When the gas-phase reaction SrCp2 + H2O → SrCp(OH) + CpH is calculated with transition-state theory on r2SCAN-D4//PBE0-D3(BJ) (remark: not checked against measurements; the saddle lies below the separated products; the barrier from the reactants' complex may be much higher), the log10 of the rate per molecule in s⁻¹ under 100 Pa of the co-reactant (200 °C) is 0.5, the log10 of the rate per molecule in s⁻¹ under 100 Pa of the co-reactant (300 °C) is 1.7 and the log10 of the rate per molecule in s⁻¹ under 100 Pa of the co-reactant (400 °C) is 2.6.